| Formula | Space group | Case | Method | Remark | Result |
|---|---|---|---|---|---|
| PtCu | #59 | - | RPA@r²SCAN | doubtful: it includes the strain energy of another functional's geometry | formation enthalpy -0.11 eV/atom |
| C<sub>4</sub>H<sub>12</sub>Br<sub>4</sub>FeP | #216 | under biaxial strain of -1% in the (001) plane | r²SCAN+D3(BJ) | without LO-TO splitting | highest Γ-point phonon frequency 3138 cm-1 |
| MnFe2Co2 | Fmm2 | - | MEAM (force field) | - | softest optical mode frequency at q = 0 (negative if unstable) 45.38 cm-1 |
| Ba<sub>2</sub>Sc<sub>2</sub>O<sub>5</sub> | #55 | - | rigid-ion Morse (force field) | - | volume 15.8 Å^3/atom |
| V3CoNi2Si3 | P3m1 | - | SevenNet-0 (machine-learned potential) | without LO-TO splitting | highest Γ-point phonon frequency 390 cm-1 |
| BaNbP<sub>2</sub>O<sub>8</sub> | #164 | strained +3.38% in shear between [0001] and [1-100] | r2SCAN | - | energy relative to the unstrained structure 1.834 meV atom⁻¹; τ 1.178 GPa |
| Si<sub>3</sub>Ge<sub>7</sub> | #119 | - | PET-OMat-S (machine-learned potential) | - | softest optical mode frequency at q = 0 (negative if unstable) 64.53 cm-1 |
| Pb<sub>4</sub>ZnTe<sub>5</sub> | #12 | - | PBEsol | - | volume 31.1 Å^3/atom |
| chromium titanium aluminium carbide | #194 | under uniaxial strain of +2% in the [0001] direction | HSE06 | - | density of states within about 0.4 eV of the Fermi energy 0.260 states/eV per atom; spin polarization ratio near the Fermi energy 14.74 %; largest local magnetic moment (spin contribution) 2.171 μB |
| Ni<sub>8</sub>PdAuSn<sub>2</sub> | #2 | P = 5 GPa | PET-OMat-S (machine-learned potential) | - | volume 12.8 Å^3/atom |
| LaRu<sub>12</sub>B<sub>6</sub> | #166 | - | PBEsol | - | density of states within about 0.4 eV of the Fermi energy 0.736 states/eV per atom |
| In<sub>6</sub>P<sub>4</sub>SbAs | #21 | - | PET-OMAD-S (machine-learned potential) | - | Debye temperature from elastic constants 249.5 K |
| lanthanum copper oxide | #64 | under biaxial strain of -1% in the (001) plane | WC | - | calculated energy band gap 0.00 eV |
| WMg6 | Fm-3m | - | optB88-vdW | - | VRH Poisson's ratio 0.262; isotropic aggregate V<sub>P</sub> 5.251 km s⁻¹; S-wave velocity of the polycrystalline material 2.982 km s⁻¹; Debye temperature from elastic constants 352.2 K |
| YMgAl<sub>4</sub> | #216 | - | MACE-MPA-0 (machine-learned potential) | without LO-TO splitting | highest Γ-point phonon frequency 352 cm-1 |
| Sr<sub>2</sub>Cd<sub>3</sub>ZnGa<sub>4</sub> | #115 | - | PET-OMat-S (machine-learned potential) | - | volume 24.0 Å^3/atom |
| CuGe<sub>4</sub> | #152 | - | HSE06 | - | volume 18.0 Å^3/atom |
| C<sub>6</sub>H<sub>12</sub>S<sub>2</sub> | #2 | P = 1 GPa | HSE06+D3 | - | calculated energy band gap 3.33 eV |
| Sc<sub>2</sub>YAlN<sub>4</sub> | #35 | - | r2SCAN | - | harmonic mean of the directional hole effective masses 0.576 m0; energy relative to the P4mm ordering -34.02 meV atom⁻¹ |
| NaLiTa<sub>2</sub>S<sub>4</sub> | #164 | - | rVV10 | - | calculated energy band gap 0.62 eV |
| PtSeO<sub>4</sub> | #63 | - | HSE06 | doubtful | harmonic mean of the directional hole effective masses 2.985 m0 |
| ScInCr2O8 | P-3m1 | - | DSH | - | calculated E<sub>g</sub>^dir 2.648 eV |
| MgSnZn<sub>4</sub>O<sub>6</sub> | #143 | - | LDA | doubtful: it includes the strain energy of another functional's geometry | formation enthalpy -1.86 eV/atom |
| TaW<sub>2</sub>Mo<sub>5</sub> | #123 | - | PET-OMat-S (machine-learned potential) | - | bulk modulus B<sub>0</sub> 255 GPa |